Calculated properties

the reaction TiCl4* → TiCl3* + Cl* on Al-terminated Al3Ti(110) precovered with 3.6 CH3CH(CH2)CH3 per nm², 1.4 nm² cell
functional: rev-vdW-DF2
remark: this method missed its lab check on clean surfaces' barriers; the layer rearranges into a higher form than its reference, and a lower one may exist; getting through the layer probably has a higher barrier; it binds differently on the clean surface
E$_{TS}$(covered) − E$_{TS}$(clean), both relative to the gas phase: 2.11 eV

splitting of surface-bound Al(CH$_{3}$)$_{2}$Cl into surface-bound Al(CH$_{3}$)$_{2}$ and Cl on the Al/Rh-terminated (110) face of RhAl already carrying 11.9 adsorbed fluorine atoms per square nanometer, lateral cell area: 1.01 nm²
functional: r²SCAN+rVV10//rev-vdW-DF2
remark: the same calculation in rev-vdW-DF2 missed its lab check on clean surfaces' barriers; the layer has a lower arrangement that the search missed; the surface itself rearranges; may include a further rebuilding of the surface; it binds differently on the clean surface
E$_{TS}$(covered) − E$_{TS}$(clean), both relative to the gas phase: 0.21 eV

the reaction SiH3Cl* → SiH3* + Cl* on Si-terminated CoSi2(111) precovered with 2.7 Me-amd per nm², 1.49 nm² cell, Me-amd: N,N'-dimethylacetamidinate
functional: r²SCAN+rVV10//rev-vdW-DF2
remark: the same calculation in rev-vdW-DF2 missed its lab check on clean surfaces' barriers; the layer has a lower arrangement that the search missed; the saddle is mainly another motion than the bond's breaking; the clean surface's cell may differ in width; it binds differently on the clean surface
E$_{TS}$(covered) − E$_{TS}$(clean), both relative to the gas phase: -0.29 eV

N$_{2}$O* → N$_{2}$* + O* on Ir(111) with 9.7 × 10¹⁴ O atoms/cm² present beforehand, lateral cell area: 1.03 nm²
functional: rev-vdW-DF2
remark: this method missed its lab check on clean surfaces' barriers; the layer rearranges into a higher form than its reference, and a lower one may exist; the search may have missed a lower arrangement of the layer; it binds differently on the clean surface
E$_{TS}$(covered) − E$_{TS}$(clean), both relative to the gas phase: 1.05 eV

reaction SiH4* → SiH3* + H* on Si-terminated MnP-type RhSi(011) (axes b < a < c) precovered with 4.4 CH2CHCH2 per nm², lateral cell area: 1.58 nm²
functional: RPBE//rev-vdW-DF2
remark: the saddle has no imaginary mode on a rigid slab; the saddle is mainly another motion than the bond's breaking; it binds differently on the clean surface
E$_{TS}$(covered) − E$_{TS}$(clean), both relative to the gas phase: 1.38 eV

dissociation of adsorbed HCOOH into adsorbed CHOH and O on C$_{6}$H$_{6}$-precovered Mo(321) (1.2 C$_{6}$H$_{6}$ per nm²), lateral cell area: 1.67 nm²
functional: RPBE//rev-vdW-DF2
remark: the clean surface's cell may differ in width
E$_{TS}$(covered) − E$_{TS}$(clean), both relative to the gas phase: 0.10 eV

the reaction O2* → 2 O* on Rh(111) precovered with 1.9 (MeCp) per nm², 1.57 nm² cell
functional: r²SCAN+rVV10//rev-vdW-DF2
remark: the same calculation in rev-vdW-DF2 missed its lab check on clean surfaces' barriers; the slab's lower magnetic state isn't used; the clean surface's value is doubtful; the clean surface's cell may differ in width
E$_{TS}$(covered) − E$_{TS}$(clean), both relative to the gas phase: -0.22 eV

the reaction Si2Cl6* → 2 SiCl3* on Si-terminated tetragonal MoSi2(112) precovered with 12.1 F per nm², 1.24 nm² cell
functional: r²SCAN+rVV10//rev-vdW-DF2
remark: the same calculation in rev-vdW-DF2 missed its lab check on clean surfaces' barriers; the surface itself rearranges; may include a further rebuilding of the surface; the clean surface's value is doubtful; only an estimate, as no saddle converged; it binds differently on the clean surface
E$_{TS}$(covered) − E$_{TS}$(clean), both relative to the gas phase: 2.25 eV

breakup of surface-bound (CH₃)₂NNH₂ into adsorbed N(CH₃)₂ and NH₂ fragments on the (0001) face of ruthenium already carrying 9.8 CO per square nanometer, 1.02 nm² cell
functional: RPBE//rev-vdW-DF2
remark: the layer rearranges into a higher form than its reference, and a lower one may exist
E$_{TS}$(covered) − E$_{TS}$(clean), both relative to the gas phase: 2.15 eV

reaction TiCpCl3* → TiCpCl2* + Cl* on Si-terminated C54-TiSi2(111) precovered with 5.1 I per nm², lateral cell area: 1.36 nm²
functional: rev-vdW-DF2
remark: this method missed its lab check on clean surfaces' barriers; it binds differently on the clean surface
E$_{TS}$(covered) − E$_{TS}$(clean), both relative to the gas phase: 0.19 eV

reaction AlH3(N(CH3)3)* → AlH3* + N(CH3)3* on Al/Sc-terminated Al3Sc(111) precovered with 2.5 acac per nm², 2.03 nm² cell, acac: acetylacetonate
functional: r²SCAN+rVV10//rev-vdW-DF2
remark: the same calculation in rev-vdW-DF2 missed its lab check on clean surfaces' barriers; the barrier may be too high, as the path starts above the reactants' lowest state; the clean surface's cell may differ in width
E$_{TS}$(covered) − E$_{TS}$(clean), both relative to the gas phase: 1.39 eV

SiH$_{3}$Cl* → SiH$_{3}$* + Cl* on Co/Si-terminated CoSi(100) with 1.9 EtCp/nm² preadsorbed, lateral cell area: 1.56 nm²
functional: RPBE//rev-vdW-DF2
remark: the clean surface's value is doubtful; the clean surface's cell may differ in width
E$_{TS}$(covered) − E$_{TS}$(clean), both relative to the gas phase: 0.24 eV

the reaction TaCl* → Ta* + Cl* on Al-terminated Al3Ta(110) precovered with 17.2 Al per nm², 1.4 nm² cell
functional: optB88-vdW//rev-vdW-DF2
remark: the same calculation in rev-vdW-DF2 missed its lab check on clean surfaces' barriers; a lower path, on which other bonds change too, may exist
E$_{TS}$(covered) − E$_{TS}$(clean), both relative to the gas phase: 0.11 eV

reaction Ni(CH2CHCH2)* → Ni* + CH2CHCH2* on Si-terminated NiSi2(111) precovered with 15.6 Ni per nm², lateral cell area: 1.15 nm²
functional: optB88-vdW//rev-vdW-DF2
remark: the same calculation in rev-vdW-DF2 missed its lab check on clean surfaces' barriers; the saddle has no imaginary mode on a rigid slab; DFT didn't follow the whole path; the clean surface's value is doubtful; it binds differently on the clean surface
E$_{TS}$(covered) − E$_{TS}$(clean), both relative to the gas phase: 1.13 eV

elementary step SiH$_{3}$CH$_{3}$* → SiH$_{2}$CH$_{3}$* + H* on the Ni/Si-terminated NiSi(111) surface precovered by 1.3 iPr-amd nm⁻², 1.54 nm² cell, iPr-amd: N,N'-diisopropylacetamidinate
functional: rev-vdW-DF2
remark: this method missed its lab check on clean surfaces' barriers; only an estimate, as no saddle converged; the clean surface's cell may differ in width
E$_{TS}$(covered) − E$_{TS}$(clean), both relative to the gas phase: -0.02 eV

reaction TiBr4* + H* → TiBr3* + HBr* on Al-terminated γ-TiAl(110) precovered with 8.8 H per nm², lateral cell area: 1.37 nm²
functional: r²SCAN+rVV10//rev-vdW-DF2
remark: the same calculation in rev-vdW-DF2 missed its lab check on clean surfaces' barriers; the energy of spin polarization is rev-vdW-DF2's; the layer rearranges into a higher form than its reference, and a lower one may exist; the path's real top is probably higher; only an estimate, as no saddle converged; the slab's lower magnetic state isn't used; the clean surface's value is doubtful
E$_{TS}$(covered) − E$_{TS}$(clean), both relative to the gas phase: 1.06 eV

the reaction SiH3CH3* → CH3* + SiH3* on Si-terminated NbSi2(10-12) precovered with 13.7 Si per nm², 1.53 nm² cell
functional: rev-vdW-DF2
remark: this method missed its lab check on clean surfaces' barriers; the layer has a lower arrangement that the search missed; the clean surface was searched harder than the layer; it binds differently on the clean surface
E$_{TS}$(covered) − E$_{TS}$(clean), both relative to the gas phase: 0.86 eV

reaction Pt(CH3)3(Cp)* → Pt(cyclo[CCHCHCHCH])(CH3)3* + H* on Si-terminated PtSi(011) (axes b < a < c) precovered with 3.8 CH3 per nm², lateral cell area: 1.58 nm²
functional: RPBE//rev-vdW-DF2
remark: it binds differently on the clean surface
E$_{TS}$(covered) − E$_{TS}$(clean), both relative to the gas phase: 0.43 eV

SiH$_{4}$* → SiH$_{3}$* + H* on O-precovered, Si-terminated tetragonal WSi$_{2}$(112) (14.5 O/nm²), lateral cell area: 1.24 nm²
functional: RPBE//rev-vdW-DF2
remark: the layer has a lower arrangement that the search missed; the barrier may be too high, as the path starts above the reactants' lowest state; the surface itself rearranges; the layer rearranges into a higher form than its reference, and a lower one may exist; may include a further rebuilding of the surface; it binds differently on the clean surface
E$_{TS}$(covered) − E$_{TS}$(clean), both relative to the gas phase: 1.95 eV

reaction Cu(dmap)2(a) → Cu(CH$_{3}$N(CH$_{3}$)CH$_{2}$C(CH$_{3}$)O)(dmap)(a) + H(a) on Al-terminated θ-CuAl$_{2}$(001) predosed with 5.5 C$_{2}$H$_{5}$ per nm², 1.83 nm² cell, dmap: 1-dimethylamino-2-propoxide
functional: RPBE//rev-vdW-DF2
remark: the surface itself rearranges; the layer rearranges into a higher form than its reference, and a lower one may exist; the clean surface was searched harder than the layer
E$_{TS}$(covered) − E$_{TS}$(clean), both relative to the gas phase: 6.54 eV

SiH$_{2}$I$_{2}$* → SiHI$_{2}$* + H* on Cl-precovered, Si-terminated TaSi$_{2}$(10$\bar{1}$2) (9.2 Cl/nm²), lateral cell area: 1.53 nm²
functional: rev-vdW-DF2
remark: this method missed its lab check on clean surfaces' barriers; the layer has a lower arrangement that the search missed; the surface itself rearranges; counts from the reactant's rearranged layer; the top may be too high, as its layer is in a higher form than the reactant's; may include a further rebuilding of the surface; the layer is metastable; it binds differently on the clean surface; the clean surface's value is doubtful
E$_{TS}$(covered) − E$_{TS}$(clean), both relative to the gas phase: 2.75 eV

reaction AlCl3* → AlCl2* + Cl* on Al-terminated RuAl(100) precovered with 1.9 dmbd per nm², 1.61 nm² cell, dmbd: 2,3-dimethylbutadiene
functional: RPBE//rev-vdW-DF2
remark: the saddle has no imaginary mode on a rigid slab; the layer rearranges into a higher form than its reference, and a lower one may exist; the clean surface's cell may differ in width; the clean surface's value is doubtful
E$_{TS}$(covered) − E$_{TS}$(clean), both relative to the gas phase: 1.20 eV